clean TiN(100), tricarbonyl(trimethylenemethane)ruthenium adsorbed on a full inhibitor layer of diethyl sulfide (bound by Et2S → C2H5S* + C2H5*; 2.2 per nm²), less one molecule per cell,, 1.78 nm² periodic slab model
functional: optB88-vdW//r²SCAN+rVV10
remark: not checked against measurements
molecular adsorption energy (negative if bound): -1.16 eV